- SiO₂/Si(110) interface, Si atom (bonded to 4 O at 1.58 to 1.74 Å; 2.3 Å from the defect's centre; 3.3 Å into the amorphous SiO2 from the interface) at interstitial H (charge +1; 4.3 Å into the amorphous SiO2 from the interface) in a stack: PBEsol ΔSCF on HSE06 geometries (remark: atoms' shifts narrowly missed their lab check; one small model of the interface; the frozen core made Si's shifts 12% too large in test molecules) Si 2p chemical shift relative to the same atom in the absence of the defect 1.44 eV, initial-state component of the Si 2p CLS vs. the same atom in the defect-free cell 1.48 eV, final-state contribution to the Si 2p core-level shift relative to the same atom without the defect -0.04 eV